First-principles data

Q: What does PBE, from the optical spectrum give for NaPoI in #129 (wavelength: 633, thickness: 10)?
A: The free-carrier plasma energy is 5.04 eV.

Q: What does r²SCAN+rVV10 give for Li3LuF6 in P312?
A: The formation enthalpy is -3.62 eV/atom.

Q: What does the Wannier-Mott model (on r²SCAN's masses and permittivity) give for defect stannite Ga2ZnSe4?
A: The Wannier exciton Bohr radius aX is 33.7 angstrom and the exciton binding energy Eb (Wannier–Mott model) is 0.031 eV.

Q: What does DFT-r2SCAN give for Li4Pb2Si3O12 in R-3c?
A: The DOS effective mass of electrons mde is 0.53 m0, the effective electron mass mn* in the direction of lowest mass is 0.53 m0, the maximum directional electron effective mass is 0.59 m0, the energy of the next band above the CBM at the same k-point, relative to the CBM is 0.48 eV, the hole DOS mass is 3.36 m0 and the effective hole mass mh* along the direction of smallest mass is 2.63 m0.